mTASK gives a film, in (100) orientation, of strontium titanium nitride SrTiN₂ (about 10 Å thick, with zirconium in place of the outermost titanium) an ionization potential (IP) of 2.14 eV.
DFT (LDA) predicts that a (112̄0)-oriented surface of hexagonal Ti₂TaCu₆ intermetallic [P6/mmm, no. 191] (10.9 Å thick film) has a WF of 4.82 eV.
DFT-r2SCAN gives rhombohedral ordered Al₀.₇₅Ga₀.₂₅Sb₀.₇₅As₀.₂₅ [R3m, no. 160] a lattice parameter a of 8.550 angstrom and a c-axis lattice parameter of 10.49 angstrom.
DFT-HSE06 predicts that monoclinic strontium copper manganese selenide SrCuMnSe₃(010) [P2₁/m, no. 11] (3.9 Å thick film) has a highest spin magnetic moment among all atomic sites of 4.110 μB.